First-principles data

We ran ωB97M-V/C-PCM//B3LYP-D4 with no outer waters and a literature proton hydration energy on the aqueous-phase ligand substitution step [PtCl3(OH)3]²⁻ + H⁺ + Cl⁻ ⇄ [PtCl4(OH)2]²⁻ + H2O (remark: not checked against measurements, and ωB97M-V/SMD's mean absolute error on binding constants is 8.1 log units) and found that its log10 of the equilibrium constant at 25 °C is 9.4. When the aqueous equilibrium [WO3(OH)]⁻ + Cl⁻ + H2O + H⁺ ⇌ [WO2Cl(OH)2(H2O)]⁻ is calculated with ωB97M-V/C-PCM//B3LYP-D4 with no outer waters and a literature proton hydration energy (remark: not checked against measurements, and ωB97M-V/SMD's mean absolute error on binding constants is 8.1 log units), the log10 of the equilibrium constant at 25 °C is 4.5. When the aqueous equilibrium [SiO2(OH)2]²⁻ + C2H5NO2 + H2O ⇌ [Si(C2H4NO2)(OH)5]²⁻ (ligand, in any protonation state: glycinate) is calculated with ωB97M-V/SMD//B3LYP-D4 with 12 explicit outer waters plus a DLPNO-CCSD(T) correction found without them (remark: not checked against measurements, and ωB97M-V/SMD's mean absolute error on binding constants is 1.8 log units), the log10 of the equilibrium constant at 25 °C is -9.1. We ran ωB97M-V/SMD//B3LYP-D4 with no outer waters on the aqueous equilibrium [MoOF4(OH)]⁻ + HF ⇌ [MoOF5]⁻ + H2O (remark: not checked against measurements, and ωB97M-V/SMD's mean absolute error on binding constants is 8.1 log units) and found that its log10 of the equilibrium constant at 25 °C is 2.5 and its standard Gibbs energy of reaction at 25 °C is -14.0 kJ/mol. We ran ωB97M-V/SMD//B3LYP-D4 with no outer waters on the complexation of aqueous [VOF3(H2O)2] by HF to form [VOF3(HF)(H2O)] with loss of H2O (remark: not checked against measurements, and ωB97M-V/SMD's mean absolute error on binding constants is 8.1 log units) and found that its log10 of the equilibrium constant at 25 °C is -3.0 and its standard Gibbs energy of reaction at 25 °C is 16.9 kJ/mol. We ran LC-ωPBE-D3(BJ)/SMD//B3LYP-D4 with no outer waters on the aqueous equilibrium [WO2F2(H2O)2] + HF ⇌ [WOF3(OH)(H2O)] + H2O (remark: not checked against measurements, and ωB97M-V/SMD's mean absolute error on binding constants is 8.1 log units) and found that its log10 of the equilibrium constant at 25 °C is 4.2. We ran PBE0-D3(BJ)/SMD//B3LYP-D4 with 12 explicit outer waters on the complexation of aqueous [Ta(C3H2O4)(OH)3(H2O)] by C3H4O4 to form [Ta(C3H2O4)(C3H3O4)(OH)2(H2O)] with loss of H2O (ligand, in any protonation state: malonate) (remark: not checked against measurements, and ωB97M-V/SMD's mean absolute error on binding constants is 1.8 log units) and found that its log10 of the equilibrium constant at 25 °C is -1.1. We ran ωB97M-V/SMD//B3LYP-D4 with no outer waters on the aqueous equilibrium [ReO3(OH)(H2O)] + H4SiO4 ⇌ [ReO3(H3SiO4)(H2O)2] (ligand, in any protonation state: silicate) (remark: not checked against measurements, and ωB97M-V/SMD's mean absolute error on binding constants is 8.1 log units) and found that its log10 of the equilibrium constant at 25 °C is -3.5 and its standard Gibbs energy of reaction at 25 °C is 20.0 kJ/mol. When the complexation equilibrium [NbOCl(OH)2(H2O)2] + H⁺ + Cl⁻ ⇌ [NbOCl2(OH)(H2O)2] + H2O in aqueous medium is calculated with ωB97M-V/SMD//B3LYP-D4 with 12 explicit outer waters (remark: not checked against measurements, and ωB97M-V/SMD's mean absolute error on binding constants is 1.8 log units), the log10 of the equilibrium constant at 25 °C is -1.2 and the standard Gibbs energy of reaction at 25 °C is 6.8 kJ/mol. We ran ωB97M-V/SMD//B3LYP-D4 with 12 explicit outer waters on the aqueous equilibrium [MoO2(OH)2(H2O)] + Cl⁻ + H⁺ ⇌ [MoO2Cl(OH)(H2O)2] (remark: not checked against measurements, and ωB97M-V/SMD's mean absolute error on binding constants is 1.8 log units) and found that its log10 of the equilibrium constant at 25 °C is 2.3 and its standard Gibbs energy of reaction at 25 °C is -13.3 kJ/mol. We ran PBE0-D3(BJ)/SMD//B3LYP-D4 with 12 explicit outer waters on the complexation of aqueous [Zr(OH)4(H2O)2] by CH4N2O to form [Zr(CH4N2O)(OH)4(H2O)] with loss of H2O (ligand, in any protonation state: urea) (remark: not checked against measurements, and ωB97M-V/SMD's mean absolute error on binding constants is 1.8 log units) and found that its log10 of the equilibrium constant at 25 °C is 1.0. We ran ωB97M-V/SMD//B3LYP-D4 with 12 explicit outer waters on the aqueous-phase conversion of [BF3(OH)]⁻ to [BF4]⁻ by HF with release of H2O (remark: not checked against measurements, and ωB97M-V/SMD's mean absolute error on binding constants is 1.8 log units) and found that its log10 of the equilibrium constant at 25 °C is 3.1 and its standard Gibbs energy of reaction at 25 °C is -17.9 kJ/mol. We ran PBE0-D3(BJ)/SMD//B3LYP-D4 with no outer waters on the solution equilibrium [MoO4]^2- + C2H5NO2 <=> [MoO3(C2H4NO2)(OH)]^2- with water as the solvent (ligand, in any protonation state: glycinate) (remark: not checked against measurements, and ωB97M-V/SMD's mean absolute error on binding constants is 8.1 log units) and found that its log10 of the equilibrium constant at 25 °C is -3.8. We ran ωB97M-V/SMD//B3LYP-D4 with 12 explicit outer waters on the complexation of aqueous [Ti(OH)4(H2O)2] by CH2O2 to form [TiO(CHO2)(OH)(H2O)3] with loss of H2O (ligand, in any protonation state: formate) (remark: not checked against measurements, and ωB97M-V/SMD's mean absolute error on binding constants is 1.8 log units) and found that its log10 of the equilibrium constant at 25 °C is 6.9 and its standard Gibbs energy of reaction at 25 °C is -39.4 kJ/mol. When ligand substitution in aqueous medium ([Hf(C3H2O4)(OH)2(H2O)3] + C3H4O4 ⇄ [Hf(C3H2O4)2(H2O)3] + 2 H2O) (ligand, in any protonation state: malonate) is calculated with r²SCAN-D4/SMD//B3LYP-D4 with no outer waters (remark: not checked against measurements, and ωB97M-V/SMD's mean absolute error on binding constants is 8.1 log units), the log10 of the equilibrium constant at 25 °C is 6.6. When ligand substitution in aqueous medium ([Hf(OH)4(H2O)2] + C6H6O2 ⇄ [Hf(C6H4O2)(OH)2(H2O)2] + 2 H2O) (ligand, in any protonation state: catecholate) is calculated with ωB97M-V/C-PCM//B3LYP-D4 with no outer waters (remark: not checked against measurements, and ωB97M-V/SMD's mean absolute error on binding constants is 8.1 log units), the log10 of the equilibrium constant at 25 °C is 4.7.